Computed values

Task: estimate the rev-vdW-DF2 result for the elementary step SiClCH3* + * → CH3* + SiCl* on tetragonal WSi2(112) with Si termination (remark: the surface itself rearranges; a much lower path may exist).
Answer: breaking C-Si bond distance at the TS 2.11 Å, imaginary frequency of the transition state (magnitude, rigid slab) 132 1/cm, Q_ads^TS (Bader, net) -0.30 e and ZPE correction to Ea,fwd -0.04 eV

Q: What does rev-vdW-DF2 give for splitting of Si(CH3)3* into co-products Si(CH3)2* and CH3* on the (111) face of nickel?
A: The breaking C-Si bond distance at the TS is 2.34 Å, the imaginary frequency of the transition state (magnitude, rigid slab) is 153 1/cm, the Q_ads^TS (Bader, net) is 0.28 e and the ZPE correction to Ea,fwd is -0.04 eV.

Task: estimate the rev-vdW-DF2 result for the reaction SiC* → C* + Si* on Al-terminated Al3Ti(110).
Answer: breaking C-Si bond distance at the TS 2.86 Å, imaginary frequency of the transition state (magnitude, rigid slab) 103 1/cm, Q_ads^TS (Bader, net) -3.55 e and ZPE correction to Ea,fwd -0.03 eV

Q: What does rev-vdW-DF2 give for the reaction SiH2CH3* → CH3* + SiH2* on Ru/Si-terminated CsCl-type RuSi(110)?
A: The breaking C-Si bond distance at the TS is 2.36 Å, the imaginary frequency of the transition state (magnitude, rigid slab) is 147 1/cm, the Q_ads^TS (Bader, net) is -0.11 e and the ZPE correction to Ea,fwd is -0.05 eV.

Task: estimate the rev-vdW-DF2 result for SiCH₃* → CH₃* + Si* on Mo(110) already carrying 12.5 × 10¹⁴ C adatoms/cm² (1.12 nm² cell) (remark: the layer has a lower arrangement that the search missed; the barrier may be too high, as the path starts above the reactants' lowest state; the surface itself rearranges; counts from the reactant's rearranged layer; the top may be too high, as its layer is in a higher form than the reactant's; may include a further rebuilding of the surface; the barrier may be too low, as DFT didn't follow the whole path).
Answer: breaking C-Si bond distance at the TS 2.46 Å, imaginary frequency of the transition state (magnitude, rigid slab) 207 1/cm, Q_ads^TS (Bader, net) -0.68 e and ZPE correction to Ea,fwd -0.04 eV

Task: estimate the rev-vdW-DF2 result for the loss of SiI from adsorbed cyclo[C(CH2CH3)(SiI)CHCHCHCH] to give EtCp(ads) and SiI(ads) on IrSi(011) terminated by silicon (cell setting b < a < c).
Answer: breaking C-Si bond distance at the TS 2.95 Å, imaginary frequency of the transition state (magnitude, rigid slab) 53 1/cm, Q_ads^TS (Bader, net) -0.79 e and ZPE correction to Ea,fwd -0.05 eV

Task: estimate the rev-vdW-DF2 result for the reaction SiCH3* → CH3* + Si* on Co/Si-terminated CoSi(100) precovered with 7.7 O per nm² (1.17 nm² cell) (remark: the layer has a lower arrangement that the search missed; the surface itself rearranges; counts from the reactant's rearranged layer).
Answer: breaking C-Si bond distance at the TS 2.25 Å, imaginary frequency of the transition state (magnitude, rigid slab) 252 1/cm, Q_ads^TS (Bader, net) 0.17 e and ZPE correction to Ea,fwd -0.05 eV

Task: estimate the rev-vdW-DF2 result for SiF3CH3* decomposition to CH3* + SiF3* on an Si-terminated MnP-type RhSi(011) slab with axes labelled so that b < a < c.
Answer: breaking C-Si bond distance at the TS 2.08 Å, imaginary frequency of the transition state (magnitude, rigid slab) 176 1/cm, Q_ads^TS (Bader, net) -0.28 e and ZPE correction to Ea,fwd -0.04 eV

Task: estimate the rev-vdW-DF2 result for the reaction SiC* → C* + Si* on Si-terminated TaSi2(10-12) (remark: the saddle has no imaginary mode on a rigid slab; the surface itself rearranges).
Answer: breaking C-Si bond distance at the TS 2.62 Å, Q_ads^TS (Bader, net) -1.61 e and ZPE correction to Ea,fwd -0.04 eV

Q: What does rev-vdW-DF2 give for cyclo[C(CH2CH3)(SiI)CHCHCHCH]* → EtCp* + SiI* on Si-terminated CoSi2(111)?
A: The breaking C-Si bond distance at the TS is 2.43 Å, the imaginary frequency of the transition state (magnitude, rigid slab) is 185 1/cm, the Q_ads^TS (Bader, net) is -0.26 e and the ZPE correction to Ea,fwd is -0.03 eV.

Task: estimate the rev-vdW-DF2 result for splitting of SiHCH3* into co-products CH3* and SiH* on the (0001) face of ruthenium (remark: the barrier may be far too high, as the path may not begin at the reactant's lowest pose).
Answer: breaking C-Si bond distance at the TS 2.27 Å, imaginary frequency of the transition state (magnitude, rigid slab) 181 1/cm, Q_ads^TS (Bader, net) 0.33 e and ZPE correction to Ea,fwd -0.01 eV

Q: What does rev-vdW-DF2 give for EtCp–SiCl bond scission in adsorbed cyclo[C(CH2CH3)(SiCl)CHCHCHCH] on Ni/Si-terminated NiSi(111) (both fragments adsorbed)?
A: The breaking C-Si bond distance at the TS is 2.90 Å, the imaginary frequency of the transition state (magnitude, rigid slab) is 30 1/cm, the Q_ads^TS (Bader, net) is -0.86 e and the ZPE correction to Ea,fwd is -0.03 eV.

Task: estimate the rev-vdW-DF2 result for SiClCH3* → CH3* + SiCl* on Si-terminated NiSi2(111).
Answer: breaking C-Si bond distance at the TS 2.22 Å, imaginary frequency of the transition state (magnitude, rigid slab) 313 1/cm, Q_ads^TS (Bader, net) -0.23 e and ZPE correction to Ea,fwd -0.05 eV

Task: estimate the rev-vdW-DF2 result for SiCl2CH3* → CH3* + SiCl2* on Si-terminated PtSi(011) (b < a < c).
Answer: breaking C-Si bond distance at the TS 2.12 Å, imaginary frequency of the transition state (magnitude, rigid slab) 187 1/cm, Q_ads^TS (Bader, net) -0.02 e and ZPE correction to Ea,fwd -0.05 eV

Q: What does rev-vdW-DF2 give for the reaction cyclo[C(CH3)(SiH)CHCHCHCH]* → (MeCp)* + SiH* on Sc/Si-terminated ScSi(010) (axes c < a < b)?
A: The breaking C-Si bond distance at the TS is 2.16 Å, the imaginary frequency of the transition state (magnitude, rigid slab) is 48 1/cm, the Q_ads^TS (Bader, net) is -1.10 e and the ZPE correction to Ea,fwd is -0.01 eV.

Q: What does rev-vdW-DF2 give for the reaction SiCH3* + H* → CH4* + Si* on Si-terminated hexagonal MoSi2(10-11)?
A: The breaking C-Si bond distance at the TS is 2.20 Å, the C–H distance in the transition state, forming bond is 1.39 Å, the imaginary frequency of the transition state (magnitude, rigid slab) is 1329 1/cm, the Q_ads^TS (Bader, net) is 0.07 e and the ZPE correction to Ea,fwd is -0.07 eV.